DFT results

Crystal	Space group	Case	Functional	Remark	Result	measured
trigonal Al6 As5 Sb1	P31m	(10-10) facet, 6.1 Å thick layer	HSE06@PBE	-	ionization energy 5.63 eV	-
t-barium tetrafluorostannate	-	-	PBE+D3(BJ)	-	calculated bandgap 3.54 eV	-
monoclinic ordered Ga<sub>0.5</sub>Al<sub>0.5</sub>	Pm	point defect V<sub>Ga</sub><sup>0</sup> (next to 5 Al and 7 Ga), 32-atom supercell	r²SCAN	-	near-Fermi-level density of states (DOS, window half-width ≈ 0.4 eV) 0.341 states/eV per atom	-
rhombohedral Bi	R-3m	(0001) surface, 11.6 Å film	GGA-PBEsol	-	workfunction 4.27 eV	Bi (R-3m): work function 4.4 eV (average over several experimental determinations)
trigonal Nb1 S7 Se1 W3	P3m1	-	GFN1-xTB (tight binding)	-	near-Fermi-level density of states (DOS, window half-width ≈ 0.4 eV) 0.268 states/eV per atom	-
tetragonal P1 Ta1	I4<sub>1</sub>md	(110) facet, 5.9 Å thick layer	GGA-PBEsol	-	workfunction 3.93 eV	-
Sc2InGa2N5	Imm2	-	GGA-PBEsol	-	V/N 10.8 Å^3/atom	-
alpha-cristobalite SiO<sub>2</sub>	-	-	HSE06@PBE	-	calculated bandgap 7.41 eV	SiO2 (quartz, P3121): band gap 9.0 eV (approximate)
monoclinic C1 Ge1 Si2	Cm	point defect Si<sub>C</sub><sup>0</sup> (site 3 of 3), 36 atoms per supercell, pure elements as reference	PBE+D3(BJ)	doubtful: it includes the strain energy of another functional's geometry	ΔE<sub>f</sub> 0.17 eV	-
ferroelectric LiNbO<sub>3</sub>	R3c	-	HSE06@PBE	-	calculated minimum direct energy gap 5.499 eV	smallest direct gap 4.3 eV (single crystal, 298 K, direct transition)
trigonal C1 Pb3 Se1	P3m1	-	r²SCAN	-	near-Fermi-level density of states (DOS, window half-width ≈ 0.2 eV) 0.370 states/eV per atom	-
monoclinic Ge1 O6 Si2	C2	point defect V<sub>O</sub><sup>0</sup> (site 2 of 3), 36 atoms per supercell, pure elements as reference	r²SCAN	doubtful: it includes the strain energy of another functional's geometry	ΔE<sub>f</sub> 5.89 eV	-
orthorhombic Pt1 Sn4	Ccce	-	r²SCAN	-	near-Fermi-level density of states (DOS, window half-width ≈ 0.2 eV) 0.285 states/eV per atom	-
Ta3Mn3Sb2	Pmm2	-	GGA-PBE	-	magnetic moment 0.69 μB/atom	-
orthorhombic C1 Si1	Imm2	point defect C<sub>Si</sub><sup>0</sup>, biaxially strained by +2.25% in the (110) plane, cell of 32 atoms	PBE0	-	calculated maximum bandgap in the neighbourhood of the Fermi energy 2.852 eV; calculated HOMO-LUMO gap 2.852 eV	undoped C1 Si1 (phase not stated): band gap 2.86 eV (indirect)
WMoSe4	Pmmn	Bi substituting for Se (next to 2 Mo and 1 W), 6.25% Bi	r2SCAN+rVV10	-	net magnetic moment of the simulation cell (spin only) 0.997 μ_B; max. atomic spin moment m<sub>s</sub> 0.184 μ_B	-